First-principles data

Zn$_{2}$Cs$_{2}$STe$_{2}$(110) surface (space group C2/m), 8.2 Å thick by DFT (PBEsol) → surface energy 0.21 J/m2
Y$_{2}$SiSe(11-20) surface (space group R-3m), 12.1 Å thick by HSE06 hybrid DFT (remark: doubtful: it includes the strain energy of another functional's geometry) → surface energy 1.30 J/m2
PtCaSiGe$_{2}$(100) surface (space group I4mm), 4.4 Å thick by r2SCAN meta-GGA → surface energy 0.86 J/m2
Mn$_{3}$Cd$_{2}$O$_{8}$(110) surface (space group C2/m), 10.0 Å thick by r2SCAN meta-GGA (remark: not the ground state) → surface energy 1.22 J/m2